DFT results

Task: estimate the r²SCAN result for epsilon-Hf3N2.
Answer: density of states within about 0.2 eV of the Fermi level 0.255 states/eV per atom

Q: What does PBEsol give for Sn3Se2Te (P2_1/m, monoclinic)?
A: The bulk modulus is 52 GPa.

As measured, Ti2GaN (P63/mmc) has a = 3, c = 13.3 Å and a density of 5.73 g/cm³ (hexagonal, from lattice parameters).
Q: What does r²SCAN give for MAX-phase Ti2GaN?
A: The lattice constant a is 2.997 Å, the lattice constant c is 13.25 Å, the density is 5.781 g/cm³ and the mean distance to the nearest neighbour is 2.252 Å.

Task: estimate the PBEsol+D3 result for CaClI (C2/m, monoclinic) (uniaxial [001] strain of +3%, laterally clamped).
Answer: theoretical smallest direct gap 4.087 eV